Calculated properties

According to TASK, oxygen interstitial near the heterointerface of an amorphous Hf0.5Zr0.5O2 film on amorphous SiO2 (in a-Hf0.5Zr0.5O2 4.0 Å from interface 1, nearest neighbours 3 Hf + 1 O when q = +2, 1 Hf + 1 Si when q = -2) (remark: one site in one model; one charge is only metastable; the glass itself may hold the carrier; includes a wider rearrangement of the stack; the defect moves or rebonds away from this site; not converged with the cell's size; the same calculation in HSE06 missed its lab check) has a transition level above valence band of amorphous Hf0.5Zr0.5O2 (+2/+1) of -0.10 eV, a transition level above valence band of amorphous Hf0.5Zr0.5O2 (+2/0) of -0.43 eV and a transition level above valence band of amorphous Hf0.5Zr0.5O2 (+1/0) of -0.76 eV.